Simulation summary

Within B3LYP-D4/C-PCM with 12 explicit outer waters, [Cd(C4H5O6)(H2O)6]+ in water (capped trigonal prismatic, singlet, ligand bound by 1 carboxyl O, protonated at alcohol O ×2 and carboxyl O; ligand, in any protonation state: L-tartrate) is found to have an average distance from cadmium to the coordinated carboxyl oxygen of 2.397 Å, an average Cd–OH₂ bond length of 2.410 Å, a count of donated hydrogen bonds to outer-sphere water of 11 and a no. of H-bonds accepted from outer H₂O of 5.